Computed values

Zn3Cs2N2O (No. 191) by MACE-MPA-0 (machine-learned potential) → formation energy -0.05 eV/atom
AlLiSe2 (No. 166) by DFT-LDA → formation energy -1.06 eV/atom
In2CuAgNi2 (No. 38) by GGA-PBEsol → formation energy 0.00 eV/atom
Cu2ZnSnSe4 (I-42m) by PET-MAD-S 1.6+D3(BJ) (machine-learned potential) → formation energy -0.46 eV/atom [observed: Cu2ZnSnSe4 (I-4): formation enthalpy = -391.91 kJ/mol (298 K, calorimetry from elements)]
InAl3O6 (Cm) by SevenNet-l3i5 (machine-learned potential) → formation energy -2.51 eV/atom
ordered ReS1.5Se0.5 (No. 164) by optB88-vdW (remark: doubtful: it includes the strain energy of another functional's geometry) → formation energy -0.37 eV/atom
NbRu3O8 (Cmmm) by DFT-LDA (remark: doubtful: it includes the strain energy of another functional's geometry) → formation energy -1.80 eV/atom
Au3KNI (No. 156) by GGA-PBEsol → formation energy 0.12 eV/atom